With r²SCAN, we obtain for LaInO3 (P6_3cm) a gap slope with pressure of 24.5 meV/GPa, a calculated gap slope with log volume of -3.43 eV, a calculated least direct gap slope with log volume of -3.51 eV and a hydrostatic bulk modulus of 140 GPa. With r²SCAN, we obtain for NaLi2PO4 (Pnma) a gap slope with pressure of 92.2 meV/GPa, a calculated gap slope with log volume of -5.85 eV, a calculated least direct gap slope with log volume of -5.85 eV and a hydrostatic bulk modulus of 63.4 GPa.